zinc manganese gallium selenide ZnMnGa$_4$Se$_8$ [P-4, no. 81] by r²SCAN+rVV10 => Zn-projected mean phonon frequency 143 cm^-1, Mn-projected mean phonon frequency 169 cm^-1, Ga-projected mean phonon frequency 178 cm^-1, Se-projected mean phonon frequency 153 cm^-1
nickel titanium fluoride NiTiF$_6$ [R-3, no. 148] by r²SCAN+U => Ni-projected mean phonon frequency 231 cm^-1, Ti-projected mean phonon frequency 369 cm^-1, F-projected mean phonon frequency 309 cm^-1
dysprosium ruthenium oxide Dy$_2$Ru$_2$O$_7$ [Fd-3m, no. 227] by r2SCAN => first moment of the normalized phonon density of states 349 cm^-1, Debye temperature from the mean phonon frequency 670 K, largest phonon band gap 13 cm^-1, energy of zero-point lattice vibrations 64.9 meV/atom, specific heat c$_v$ at 298 K 0.331 J g⁻¹ K⁻¹
SmZrF7 [P21/c] by r2SCAN => Sm-projected mean phonon frequency 151 cm^-1, Zr-projected mean phonon frequency 248 cm^-1, F-projected mean phonon frequency 275 cm^-1
calcium chromium oxide CaCrO$_4$ [I4$_1$/a, no. 88] by r2SCAN => Ca-projected mean phonon frequency 186 cm^-1, Cr-projected mean phonon frequency 444 cm^-1, O-projected mean phonon frequency 444 cm^-1
scandium gallium carbide Sc$_3$GaC [Pm-3m, no. 221] by r2SCAN => first moment of the normalized phonon density of states 259 cm^-1, Debye temperature from the mean phonon frequency 497 K, largest phonon band gap 77 cm^-1, energy of zero-point lattice vibrations 48.2 meV/atom, specific heat c$_v$ at 298 K 0.493 J g⁻¹ K⁻¹
Mg3Se2S [Cc] by r²SCAN+rVV10 => Mg-projected mean phonon frequency 255 cm^-1, Se-projected mean phonon frequency 137 cm^-1, S-projected mean phonon frequency 235 cm^-1
SrV$_2$O$_{10}$P$_2$ [Fdd2, no. 43] by r²SCAN+U => Sr-projected mean phonon frequency 136 cm^-1, V-projected mean phonon frequency 319 cm^-1, P-projected mean phonon frequency 642 cm^-1, O-projected mean phonon frequency 506 cm^-1
Ca2PdO4 [Pbam] by r2SCAN => Ca-projected mean phonon frequency 242 cm^-1, Pd-projected mean phonon frequency 250 cm^-1, O-projected mean phonon frequency 425 cm^-1
strontium zinc palladium fluoride SrZnPdF$_6$ [P312, no. 149] by r2SCAN => Sr-projected mean phonon frequency 136 cm^-1, Zn-projected mean phonon frequency 188 cm^-1, Pd-projected mean phonon frequency 162 cm^-1, F-projected mean phonon frequency 264 cm^-1
Sr2FeRhO6 [R-3] by r²SCAN+U => Sr-projected mean phonon frequency 123 cm^-1, Fe-projected mean phonon frequency 233 cm^-1, Rh-projected mean phonon frequency 273 cm^-1, O-projected mean phonon frequency 377 cm^-1
double perovskite IrCoLa$_2$O$_6$ by r²SCAN+U => La-projected mean phonon frequency 124 cm^-1, Co-projected mean phonon frequency 210 cm^-1, Ir-projected mean phonon frequency 185 cm^-1, O-projected mean phonon frequency 383 cm^-1
ordered CaTe$_{0.8}$Se$_{0.2}$ [Immm, no. 71] by r²SCAN+rVV10 => Ca-projected mean phonon frequency 162 cm^-1, Te-projected mean phonon frequency 96 cm^-1, Se-projected mean phonon frequency 113 cm^-1
Y2FeO5 [Pnma] by r²SCAN+U => Y-projected mean phonon frequency 178 cm^-1, Fe-projected mean phonon frequency 303 cm^-1, O-projected mean phonon frequency 402 cm^-1
ordered Hf$_{0.75}$Ti$_{0.25}$O$_2$ [P-1, no. 2] by r2SCAN => Hf-projected mean phonon frequency 168 cm^-1, Ti-projected mean phonon frequency 302 cm^-1, O-projected mean phonon frequency 463 cm^-1
rubidium chloroplatinate [Fm3̄m] by r²SCAN+rVV10 => Rb-projected mean phonon frequency 69 cm^-1, Pt-projected mean phonon frequency 153 cm^-1, Cl-projected mean phonon frequency 187 cm^-1